First-principles data

otherwise H-covered Si(110), gain peak (mostly the antisymmetric C-H stretch of CH3 bonded to Si) in the infrared difference spectrum (after less before, reacting groups only, field normal to the surface, 20 cm-1 line width) of the step SiH3CH3(g) → SiH2CH3* + H* (at two bonded surface atoms (bare Ge and bare Ge)), 1.3 nm² cell by r2SCAN+rVV10 (remark: not checked against measurements; the product may have lower forms) -> infrared intensity gained (per cell, as that of one line of the same height) 2.4 km/mol
HfF4(-111), reaction Hf(acac)2* + F* + Sn(acac)2(g) → Hf(acac)3* + SnF(acac)(g) at a top Hf atom (originally bonded to 6 F), 1.78 nm² cell by r2SCAN+rVV10 (remark: not checked against measurements; a state may be metastable) -> reaction energy of the ligand's uptake 0.23 eV
Si–O bond cleavage by H3PO4 in the low-k organosilicate cluster model Si(CH3)(OH)2-OSiH3 in aqueous solution, 2 further explicit waters, etchant at 1 mol/L, associative path by PBE0-D3(BJ)/SMD//B3LYP-D4 (remark: this method missed its lab check) -> Gibbs energy barrier at 25 °C (largest rise from the reactants or any minimum reached first) 74.6 kJ/mol, log10 of the Eyring rate per bond in s⁻¹ (25 °C, 1 mol/L of etchant) -0.3
gaseous BMe2(OPh), name: dimethyl(phenoxy)borane by binary-encounter-Bethe (BEB) theory on Hartree-Fock orbitals with an ωB97M-V threshold (remark: not checked against measurements) -> electron-impact ionization rate coefficient (Maxwellian electrons, kT = 2 eV) 5.5e-16 m³/s, electron-impact ionization rate coefficient (Maxwellian electrons, kT = 3 eV) 4.1e-15 m³/s, electron-impact ionization rate coefficient (Maxwellian electrons, kT = 5 eV) 2.6e-14 m³/s, electron-impact ionization rate coefficient (Maxwellian electrons, kT = 10 eV) 1.4e-13 m³/s
SiO2(0001) (α-quartz) with 9.7 geminal silanols/nm², post-modified with 1.4 HF/nm², recoil ejection of H2O from the surface, kick along the outward normal to the group H2O as a whole, which has no covalent bonds to the surface and whose H is outermost, 1.44 nm² cell at 0 K by r2SCAN molecular dynamics (remark: not checked against measurements; may be off, as the trajectory didn't conserve energy well) -> outward kinetic energy left to the H2O once it has escaped (estimated after a recoil of 0.7655 eV) 0.02 eV
amorphous multicomponent oxide with In, Ga and Zn cations in a mole ratio of 2:1:3, O atom (bonded to 1 In and 3 Zn; 2.50 Å from the defect) at interstitial H (charge -1; as a hydroxyl; nearest metals Zn at 2.3 Å, In at 2.5 Å, Zn at 2.6 Å, In at 2.8 Å and In at 2.8 Å) by DFT-r2SCAN (remark: not checked against measurements; a learned potential made the glass; it may ionize in a larger cell; metals trap two of the electrons, and in HSE06 such forms are almost never as stable as charge +1; without the cell's charged background, about 0.2 eV higher per unit of positive charge; with the core hole its sign may differ) -> initial-state O 1s binding-energy shift (relative to its element's mean in the defect-free film) -0.32 eV, initial-state O 1s binding-energy shift (relative to the same atom without the defect) 0.29 eV
ruthenium (space group P63/mmc), in shear on (11-20) along [0001], other stresses relaxed by DFT-r2SCAN -> distance between the Ru-Ru neighbours that the load stretches most (at 0% shear strain) 2.641 Å, distance between the Ru-Ru neighbours that the load stretches most (at 1.4% shear strain) 2.657 Å, distance between the Ru-Ru neighbours that the load stretches most (at 3.5% shear strain) 2.682 Å, distance between the Ru-Ru neighbours that the load stretches most (at 7% shear strain) 2.727 Å, distance between the Ru-Ru neighbours that the load stretches most (at 10.5% shear strain) 2.778 Å
hydroxylated m-HfO2(-111) with 2.3 terminal and 2.3 bridging OH per nm², reaction O-H* + O-SiCl3* → (O)2SiCl2* + HCl (later ligand exchange; following O-H* + SiCl4 → O-SiCl3* + HCl; the grafted Si is bonded to two O of the surface), 1.31 nm² cell by RPBE//r2SCAN+rVV10 (remark: r2SCAN+rVV10 missed its lab check on barriers; other bonds change too; the forward barrier counts from a state in which a bond has already changed; the saddle may be that of another motion) -> activation barrier (from an intermediate) 0.86 eV, reverse barrier (from an intermediate) 0.42 eV